{"compound": "monoclinic Ta3V3AsP5", "space_group": "Cm", "method": "PBE", "calculated band-gap energy [eV]": 0.00}
{"compound": "β-Si3N4", "system": "(0001)-oriented surface, 7.3 Å film", "observed": "Si3N4 (phase not stated): mean surface energy 1.8 J/m² (powder, clean, not oxidised)", "method": "PBE+D3(BJ)", "remark": "doubtful: it includes the strain energy of another functional's geometry", "γ_surf [J m⁻²]": 3.07}
{"compound": "Cd2P3Cl", "space_group": "C2/c", "system": "(001) surface, 3.8 Å film", "method": "PBEsol", "electron affinity (EA) [eV]": 3.43}
{"compound": "orthorhombic GdScSi2", "space_group": "Amm2", "method": "PBE", "unit cell dimension a [Å]": 3.772, "b-axis length [Å]": 4.172, "unit-cell edge length c [Å]": 10.34}
{"compound": "face-centered cubic Ni", "system": "(001)-oriented surface, 10.4 Å film", "observed": "Ni (Fm-3m): mean surface energy 1.73 J/m²", "method": "PBE", "remark": "doubtful: it includes the strain energy of another functional's geometry", "γ_surf [J m⁻²]": 2.24}
{"compound": "monoclinic Mn2AlAs", "space_group": "P21", "system": "(100)-oriented surface, 4.7 Å film", "method": "CHGNet 0.3.0 (machine-learned potential)", "γ_surf [J m⁻²]": 0.91}
{"compound": "trigonal YScInN3", "space_group": "P3m1", "method": "BLYP", "remark": "doubtful: it includes the strain energy of another functional's geometry", "formation energy from the elements [eV atom⁻¹]": -1.25}
{"compound": "rock-salt ZnO", "space_group": "Fm-3m", "system": "(110)-oriented surface, 9.1 Å film", "observed": "ZnO (P63mc): electron affinity 4.35 eV (approximate)", "method": "PBE", "electron affinity (EA) [eV]": 5.10}